Calculated properties

At the r²SCAN level, Ni2CuSn (No. 123) shows a density of states within about 0.4 eV of the Fermi level of 0.492 states/eV per atom.
According to MS-B86bl, LaYPd2 (Pm) has a density of states within about 0.4 eV of the Fermi level of 0.672 states/eV per atom.